First-principles data

Formula  Space group  Case  Functional  Remark  Result
ZrVTi2Si4  Pmm2  -  r2SCAN  -  ρ 4.720 g/cc; average nearest-neighbor distance 2.558 Å; a-axis lattice constant 3.586 Å; lattice constant b 7.399 Å; lattice parameter c 4.644 Å; average of the 10 shortest interatomic distances from the V site 2.706 Å
NbP  Fm-3m  -  MACE-MPA-0 (machine-learned potential)  -  G_VRH 77.17 GPa; VRH-averaged elastic modulus E 195.1 GPa; c11 374.0 GPa; c12 19.57 GPa; c44 40.81 GPa; Voigt-Reuss-Hill Poisson ratio ν_VRH 0.264
CuInW2O8  C2/c  +2.4% biaxial strain parallel to (100), zero out-of-plane strain  PBEsol  -  directional harmonic mean hole mass ⟨1/mh*⟩⁻¹ 1.878 m_0; strain energy Es 11.74 meV atom⁻¹; avg. in-plane stress (+ = tension) 6.894 GPa
HfZrN2  P4/mmm  -  PBE  -  lowest zone-center optical phonon frequency (negative if imaginary) 175.2 cm^-1
RuNi3Si8  P4/mmm  -  r2SCAN  doubtful  density of states within about 0.4 eV of the Fermi energy 0.231 states/eV per atom
HfGe2  Cmcm  (001) in-plane biaxial strain of +0.5%  r2SCAN  -  d_max from Ge to its first coordination shell 2.875 Å; strain component in the direction normal to (001) -0.331 %
PtNiSi  F-43m  -  LDA  -  E_f -0.22 eV per atom
LiTi3O4  Cmmm  -  r2SCAN  -  density of states within about 0.2 eV of the Fermi energy 0.428 states/eV per atom
BaTi3O6  P4/mmm  -  PET-OMat-S (machine-learned potential)  -  volume 12.2 Å³ per atom
SrCu3Cr4O12  Im-3  -  PBE+U  -  volume 10.2 Å³ per atom
Hf2Zr3Ti3N8  P2/m  -  r2SCAN  -  density of states within about 0.4 eV of the Fermi energy 0.347 states/eV per atom
Mo2CrN3  P-6m2  -  r2SCAN  -  volume 9.5 Å³ per atom
Si3C  P3m1  at 1.5 GPa  GFN1-xTB (tight binding)  -  density of states within about 0.4 eV of the Fermi energy 0.119 states/eV per atom
WMoO6  P4cc  -1.5% uniaxial strain along [001]  PBEsol  doubtful  directional harmonic mean hole mass ⟨1/mh*⟩⁻¹ 1.779 m_0
Fe2Ni3Ag3  P4mm  -  SevenNet-l3i5 (machine-learned potential)  -  lowest zone-center optical phonon frequency (negative if imaginary) -34.60 cm^-1
GeSb2Te4  I-4m2  -  LDA  -  volume 29.8 Å³ per atom